Simulation summary

Crystal	Symmetry	Functional	Longitudinal speed of sound in a polycrystal [km/s]	Transverse speed of sound in a polycrystal [km/s]	Elastic Debye temperature [K]
MgZrCo4	F-43m	MACE-MPA-0 (machine-learned potential)	5.478	2.728	381.7
BaPt4In	F-43m, No. 216	PET-OMat-S (machine-learned potential)	3.394	1.514	186.5